Formula & Space group & Theory & Enthalpy of formation [eV atom⁻¹] & experiment \\
\hline
Li2CuTiO4 & C2/m & r2SCAN+U & -2.30 & - \\
Ti4TaNb2C2N5 & R-3m & r2SCAN meta-GGA & -1.45 & - \\
SnZnNaAs & P2₁2₁2₁ & r2SCAN meta-GGA & -0.29 & - \\
YTb₄N₃ & R3m & r2SCAN meta-GGA & -1.43 & - \\
Sn₄CaTe₅ & Imm2 & r2SCAN+rVV10 & -0.60 & - \\
Cu3In2AlO6 & P63/mcm & r2SCAN+U & -1.71 & - \\
Ge₂Sb₂Te₂S₃ & P-3m1 & HSE06+D3 & -0.17 & - \\
Ni₃Zr₅Hf & Fmmm & r2SCAN meta-GGA & -0.31 & - \\
AlGaZnGeN₄ & Pc & HSE06 hybrid DFT & -0.64 & - \\
Pt₂SrB₂C & I4/mmm & r2SCAN meta-GGA & -0.56 & - \\
BaSn2O5 & Cmce & HSE06 hybrid DFT & -1.93 & - \\
Sn₃CaS₄ & R3 & r2SCANh & -0.92 & - \\
PbHfB₂O₆ & R-3 & r2SCAN meta-GGA & -2.73 & - \\
ZnCu₂I₄ & Cmcm & r2SCAN+rVV10 & -0.37 & - \\
CrB-type NbB & Cmcm & r2SCAN meta-GGA & -0.85 & - \\
Al₂BaO₄ & P6₃22 & r2SCAN+rVV10 & -3.36 & Al2BaO4 (hexagonal, P63): formation enthalpy = -2324.2 kJ/mol (298 K) \\
LuTe₃ & Cmcm & rev-vdW-DF2 & -0.82 & - \\
Hf₃MgB₈ & P6/mmm & r2SCAN meta-GGA & -0.84 & - \\
B₄O₃N₂ & P1 & r2SCAN+rVV10 & -2.02 & - \\
CoLaSb₂ & P4/nmm & DFT-LDA & -0.70 & - \\
MgPb₃SeS₃ & I-43m & r2SCAN+rVV10 & -0.86 & - \\
Ti₂GaLiO₆ & P-31m & r2SCAN meta-GGA & -2.71 & - \\
RuTiGe & P-62m & r2SCAN meta-GGA & -0.68 & - \\
CdCu₂SiS₄ & I-42m & HSE06 hybrid DFT & -0.66 & - \\
Sc₅O₄N & R-3m & r2SCAN meta-GGA & -2.98 & - \\
BPH4 & P31 & r2SCAN+rVV10 & -0.16 & - \\
AlSc₂LaTe₆ & Cmc2₁ & HSE06 hybrid DFT & -1.27 & - \\
Co3P & P4/nmm & DFT (PBEsol) & -0.46 & - \\
ThY₃N₄ & Pm-3m & r2SCAN meta-GGA & -1.90 & - \\
Hf₄LiTe₈ & C2/m & r2SCAN+rVV10 & -1.01 & - \\
NaMgBr3 & R-3 & r2SCAN+rVV10 & -1.72 & - \\
V3CuZn & P4/nmm & r2SCAN meta-GGA & -0.03 & - \\